DFT results

Task: estimate the r2SCAN+rVV10 result for tetragonal AlInP2(112) [zincblende (110)] covered by cubic ZrRu(110) (remark: this method failed a lab check: work of separation).
Answer: work of separation per unit area 2.85 J/m2

Task: estimate the r2SCAN+rVV10 result for I41md NbAs(101) on I-42d AgGaS2(110) (remark: this method failed a lab check: work of separation).
Answer: work of separation per unit area 2.10 J/m2

Task: estimate the r2SCAN+rVV10 result for Ag(111)/CaMoO4(112) (remark: this method failed a lab check: a work of adhesion's change between two substrates).
Answer: interface separation energy 0.53 J/m2, adhesion energy Wad (capped at twice the metal's surface energy) 0.53 J/m2 and equilibrium contact angle 125 degrees

Q: What does r2SCAN+rVV10 give for cubic GaAs(110) covered by cubic AlAs(110)?
A: The work of separation per unit interface area is 1.84 J/m2, the minimum atom–atom separation across the interface is 2.45 Å and the interface dipole is -0.10 eV.

Task: estimate the r2SCAN+rVV10 result for hexagonal WN(10-10) covered by L21 Co2FeAl(100).
Answer: work of separation per unit area 3.83 J/m2, closest atomic contact across the interface 2.05 Å and ΔΦ (Co2FeAl relative to WN) -0.88 eV

Task: estimate the r2SCAN+rVV10 result for monoclinic La2Si2O7(011) covered by cubic LaRh2(100) (remark: this method failed a lab check: work of separation).
Answer: work of separation per unit area 1.95 J/m2

Task: estimate the r2SCAN+rVV10 result for Imm2 Cu2SnTe3(010) on F-43m ZnS(110) (remark: this method failed a lab check: work of separation).
Answer: work of separation per unit area 0.19 J/m2

Q: What does r2SCAN+rVV10 give for I-42m Cu2CdSiTe4(001) on Pa-3 ZnSe2(100)?
A: The work of separation per unit area is 0.58 J/m2, the closest atomic contact across the interface is 2.41 Å and the interface dipole is -0.13 eV.